Task: estimate the LDA result for H(i) (q = 0) in Sn3Ge8C in Pm, #6 (24-atom host supercell).
Answer: max. displacement of host atoms 1.436 Å

Q: What does GGA-PBEsol give for Li(i) (q = 0) in InVC2 in P3m1, #156 (36-atom host supercell)?
A: The max. displacement of host atoms is 0.118 Å.

Q: What does GGA-PBE give for O(i) (q = 0) in ordered In0.6Al0.4P in Cm, #8 (30-atom host supercell)?
A: The max. displacement of host atoms is 0.417 Å.

Q: What does GGA-PBEsol give for a neutral H interstitial in CrF3 in R-3c (32-atom cell)?
A: The max. displacement of host atoms is 0.279 Å.

Q: What does r²SCAN give for Cu(i) (q = 0) in InGa3Al2N6 in Pm, #6 (24-atom host supercell)?
A: The max. displacement of host atoms is 0.158 Å.

Q: What does r²SCAN give for Vac(Si) (q = 0) in Li2Si in R-3m, #166 (24-atom host supercell)?
A: The max. displacement of host atoms is 0.592 Å.

Q: What does GGA-PBE give for N(i) (q = 0) in α-germanium nitride (28-atom host supercell)?
A: The max. displacement of host atoms is 0.556 Å.

Q: What does GGA-PBE give for a neutral Se interstitial in Mg4P2Se in P4/mmm (28-atom cell)?
A: The max. displacement of host atoms is 0.094 Å.

Q: What does GGA-PBE give for Li(i) (q = 0) in β-silicon nitride in P63/m, #176 (28-atom host supercell)?
A: The max. displacement of host atoms is 0.066 Å.

Q: What does r2SCAN+D3(BJ) give for Cu(i) (q = 0) in TeSe in P2, #3 (24-atom host supercell)?
A: The max. displacement of host atoms is 0.396 Å.

Q: What does GGA-PBEsol give for Li(i) (q = 0) in In2GeSiO7 in Cm, #8 (33-atom host supercell)?
A: The max. displacement of host atoms is 0.313 Å.

Task: estimate the GGA-PBE result for O(i) (q = 0) in ordered Ge0.25Si0.75O2 in Cmmm, #65 (24-atom host supercell).
Answer: max. displacement of host atoms 0.694 Å

Task: estimate the PBE+D3(BJ) result for O(i) (q = 0) in TiSnS4 in P3m1, #156 (24-atom host supercell).
Answer: max. displacement of host atoms 0.813 Å

Q: What does GGA-PBE give for Ti(i) (q = 0) in Y3Ti3Al2C2 in P4mm, #99 (30-atom host supercell)?
A: The max. displacement of host atoms is 1.091 Å.

Task: estimate the GGA-PBE result for a neutral B interstitial in Na3BN2 in P21/c (24-atom cell).
Answer: max. displacement of host atoms 1.091 Å

Q: What does GGA-PBE give for a neutral H interstitial in Ta3Ti in Fm-3m (32-atom cell)?
A: The max. displacement of host atoms is 0.104 Å.

Task: estimate the GGA-PBE result for Zn(i) (q = 0) in ordered Mg0.75Zn0.25S in Pm-3m, #221 (32-atom host supercell).
Answer: max. displacement of host atoms 1.088 Å

Task: estimate the GGA-PBEsol result for H(i) (q = 0) in InAl5Sb6 in C222, #21 (24-atom host supercell).
Answer: max. displacement of host atoms 0.708 Å

Q: What does GGA-PBEsol give for Li(i) (q = 0) in ordered Ge0.5Si0.5O2 in Cmmm, #65 (24-atom simulation cell, -1.5% equibiaxial strain parallel to (001), a {001} plane of the underlying tetragonal lattice)?
A: The max. displacement of host atoms is 0.176 Å.

Q: What does GGA-PBE give for a neutral In interstitial in In4PAs3 in Cmm2 (32-atom cell)?
A: The max. displacement of host atoms is 0.363 Å.

Task: estimate the GGA-PBE result for Hg(i) (q = 0) in Hg (mercury) in P6/mmm, #191 (27-atom host supercell).
Answer: max. displacement of host atoms 0.609 Å

Q: What does GGA-PBEsol give for a neutral Ti interstitial in HfZr2TiO8 in P-42m (24-atom cell)?
A: The max. displacement of host atoms is 0.118 Å.

Task: estimate the GGA-PBE result for C(i) (q = 0) in L12 MnNi3 in Pm-3m, #221 (32-atom host supercell).
Answer: max. displacement of host atoms 0.077 Å

Task: estimate the r²SCAN result for O(i) (q = 0) in rocksalt magnesium sulfide in Fm-3m, #225 (32-atom host supercell).
Answer: max. displacement of host atoms 0.648 Å